Calculated properties

Q: What does ωB97X-D3(BJ) give for gaseous ZrCl3(OAc)⁻ (doublet, anion of: (acetato)trichlorozirconium)?
A: The Hirshfeld charge of the zirconium atom is 0.41 e, the minimum Hirshfeld atomic charge q(Cl) is -0.37 e, the highest net charge on an individual chlorine atom from Hirshfeld population analysis is -0.33 e, the Hirshfeld charge on the acetato ligand is -0.38 e, the Hirshfeld spin population ρ<sub>spin</sub>(Zr) is 0.81 and the minimum Hirshfeld spin population on any Cl atom is 0.02.

Q: What does ωB97X-D3(BJ) give for gaseous ZrF3⁺ (singlet, cation of: zirconium trifluoride)?
A: The Hirshfeld charge of the zirconium atom is 1.52 e and the Hirshfeld charge on each F atom is -0.17 e.

Task: estimate the ωB97X-D3(BJ) result for gaseous ZrBr3 (name: zirconium tribromide).
Answer: Hirshfeld charge of the zirconium atom 0.48 e, Hirshfeld charge on each Br atom -0.16 e, Hirshfeld spin population ρ<sub>spin</sub>(Zr) 0.96 and Hirshfeld spin population per Br atom 0.01

Q: What does ωB97X-D3(BJ) give for gaseous ZrHCl3⁻ (doublet, anion of: trichlorohydridozirconium)?
A: The Hirshfeld charge of the zirconium atom is 0.28 e, the Hirshfeld charge of the hydrogen atom is -0.23 e, the minimum Hirshfeld atomic charge q(Cl) is -0.36 e, the highest net charge on an individual chlorine atom from Hirshfeld population analysis is -0.34 e, the Hirshfeld spin population ρ<sub>spin</sub>(Zr) is 0.86 and the Hirshfeld spin population ρ<sub>spin</sub>(H) is 0.02.

Task: estimate the ωB97X-D3(BJ) result for gaseous Zr(NEtMe)3 (name: tris(ethylmethylamido)zirconium).
Answer: Hirshfeld charge of the zirconium atom 0.44 e, least positive Hirshfeld charge on one ethylmethylamido ligand -0.15 e, most positive Hirshfeld charge on one ethylmethylamido ligand -0.14 e, Hirshfeld spin population ρ<sub>spin</sub>(Zr) 0.86 and Hirshfeld spin population on each ethylmethylamido ligand 0.04

Task: estimate the ωB97X-D3(BJ) result for gaseous ZrCp2Cl⁻ (singlet, anion of: chlorobis(cyclopentadienyl)zirconium) (remark: a ground state's spin is unsure).
Answer: Hirshfeld charge of the zirconium atom 0.24 e, Hirshfeld fragment charge of each Cp -0.43 e and Hirshfeld charge of the chlorine atom -0.38 e

Q: What does ωB97X-D3(BJ) give for gaseous ZrH3Cl⁺ (doublet, rearranged, cation of: chlorotrihydridozirconium)?
A: The Hirshfeld charge of the zirconium atom is 1.00 e, the minimum Hirshfeld atomic charge q(H) is -0.13 e, the highest net charge on an individual hydrogen atom from Hirshfeld population analysis is 0.09 e, the Hirshfeld charge of the chlorine atom is -0.04 e, the Hirshfeld spin population ρ<sub>spin</sub>(Zr) is 0.90 and the minimum Hirshfeld spin population on any H atom is 0.01.

Task: estimate the ωB97X-D3(BJ) result for gaseous ZrCl3I⁺ (doublet, cation of: trichloroiodozirconium).
Answer: Hirshfeld charge of the zirconium atom 0.70 e, minimum Hirshfeld atomic charge q(Cl) -0.06 e, highest net charge on an individual chlorine atom from Hirshfeld population analysis -0.05 e, Hirshfeld charge of the iodine atom 0.46 e, Hirshfeld spin population ρ<sub>spin</sub>(Zr) 0.00 and minimum Hirshfeld spin population on any Cl atom 0.00

Q: What does ωB97X-D3(BJ) give for gaseous ZrCl(OH)3⁻ (doublet, anion of: chlorotrihydroxozirconium) (remark: the ion is at best metastable)?
A: The Hirshfeld charge of the zirconium atom is 0.41 e, the Hirshfeld charge of the chlorine atom is -0.45 e, the minimum Hirshfeld fragment charge q(OH) of one hydroxo ligand is -0.34 e, the most positive Hirshfeld fragment charge of a hydroxo (OH) ligand is -0.30 e, the Hirshfeld spin population ρ<sub>spin</sub>(Zr) is 0.89 and the Hirshfeld spin population ρ<sub>spin</sub>(Cl) is 0.04.

Q: What does ωB97X-D3(BJ) give for gaseous Zr(MeCp)Me⁻ (quartet, anion of: methyl(methylcyclopentadienyl)zirconium) (remark: a ground state's spin is unsure)?
A: The Hirshfeld charge of the zirconium atom is 0.01 e, the methylcyclopentadienyl ligand charge (Hirshfeld) is -0.58 e, the Hirshfeld fragment charge of the CH3 ligand is -0.43 e, the Hirshfeld spin population ρ<sub>spin</sub>(Zr) is 2.30, the sum of Hirshfeld atomic spin populations over the methylcyclopentadienyl (MeCp) ligand is 0.61 and the sum of Hirshfeld atomic spin populations over the methyl ligand is 0.09.

Task: estimate the ωB97X-D3(BJ) result for gaseous Zr(SH)3⁺ (singlet, cation of: tris(sulfanyl)zirconium).
Answer: Hirshfeld charge of the zirconium atom 0.86 e and net Hirshfeld charge of each SH group 0.05 e